Calculated properties

Formula; Symmetry; Theory; Calculated density [g cm⁻³]; E_hull (compound itself excluded from the hull) [meV atom⁻¹]; Energy of cohesion [eV/atom]; Density of states at the Fermi energy [per eV per atom]
Zr2Al4C5; R-3m; r2SCAN; 4.40; 29; 6.31; 0.17